1. GeHf3O8 (space group C2): DFT (PBEsol) (remark: doubtful) direction-averaged hole mass mh (harmonic mean) 1.888 m_0
2. RbKTe3 (space group Cmc21): DFT (PBEsol) direction-averaged hole mass mh (harmonic mean) 0.477 m_0
3. ordered MgS0.5Se0.5 (space group Cm): SCAN direction-averaged hole mass mh (harmonic mean) 0.776 m_0
4. BaSr2Sn3O9 (space group P-3m1): DFT (PBEsol) (remark: doubtful) direction-averaged hole mass mh (harmonic mean) 0.994 m_0
5. ordered In1.5Al0.5O3 (space group R3), -0.8% uniaxial strain along [0001]: DFT (PBE) (remark: doubtful) direction-averaged hole mass mh (harmonic mean) 2.574 m_0
6. InGa2P3 (space group R3), at 4.5 GPa: TASK direction-averaged hole mass mh (harmonic mean) 0.310 m_0
7. ScGaO3 (space group R3c), on the lattice of ScAlO3: DFT (PBEsol) direction-averaged hole mass mh (harmonic mean) 1.907 m_0
8. Y3Sc2AlN6 (space group P2/m): r2SCAN meta-GGA direction-averaged hole mass mh (harmonic mean) 0.397 m_0
9. ordered LiTa0.5Nb0.5O3 (space group R-3): SCAN direction-averaged hole mass mh (harmonic mean) 1.808 m_0
10. Sc2AlInN4 (space group Pmm2), -0.8% biaxial strain in the (001) plane: DFT (PBEsol) direction-averaged hole mass mh (harmonic mean) 0.587 m_0, strain energy per atom 2.153 meV per atom, average in-plane stress (σxx + σyy)/2 (tensile > 0) -3.774 GPa
11. Zr3Ge3N8 (space group R-3m): GLLB-SC direction-averaged hole mass mh (harmonic mean) 0.794 m_0
12. ordered Ga0.8Al0.2N (space group R3m), +1.12% shear strain between [1-100] and [0001]: DFT (PBEsol) direction-averaged hole mass mh (harmonic mean) 0.450 m_0, strain energy per atom 0.407 meV per atom, tangential stress 1.040 GPa
13. AuHO (space group Aem2): PBE+D3(BJ) (remark: doubtful: the gap is so narrow that the bands may be inverted) direction-averaged hole mass mh (harmonic mean) 0.451 m_0
14. ordered W0.5Mo0.5S1.5Se0.5 (space group P3m1), +2% biaxial strain in the (0001) plane, other dimensions held: GFN1-xTB (tight binding) direction-averaged hole mass mh (harmonic mean) 0.676 m_0, strain energy per atom 8.863 meV per atom, average in-plane stress (σxx + σyy)/2 (tensile > 0) 3.868 GPa
15. Ba3ZrTi2O9 (space group P-3m1), +3% shear strain between [0001] and [1-100]: DFT (PBEsol) (remark: doubtful) direction-averaged hole mass mh (harmonic mean) 1.177 m_0
16. Bi2Ga2Al2Se9 (space group Pbam): PBE+D3(BJ) direction-averaged hole mass mh (harmonic mean) 1.622 m_0